| Compound | Symmetry | Case | Theory | Computed Eg (direct) [eV] | measured |
|---|---|---|---|---|---|
| Ba2GeBi2(010) slab | C2/m | film 6.9 angstroms in thickness | sX-LDA | 0.323 | - |
| K2NaNbSe4(100) slab | I-42m | film 12.0 angstroms in thickness | HISS | 2.793 | - |
| NaGaO2 | I-42d | (110) surface, 3.7 Å film | DFT (PBEsol) | 3.200 | - |
| aluminium phosphide(001) slab | P4_2/mnm | film 3.9 angstroms in thickness | rSCAN | 2.854 | bulk AlP (F-43m): smallest direct gap = 3.62 eV |